DFT results

formula  case  functional  remark  -2/-3 CTL relative to the Si0.5Ge0.5 VBM [eV]  -3/-4 CTL relative to the Si0.5Ge0.5 VBM [eV]
Si vacancy near the SiO2/relaxed Si0.5Ge0.5(001) interface  8.9 Å from interface 2 on the Si0.5Ge0.5 side, at a site with 2 Ge and 2 Si nearest neighbours  HISS  one site in one model; one charge is only metastable; a nearby site is lower; a lower state of another sort isn't counted; the same calculation in HSE06 missed its lab check  1.27  1.66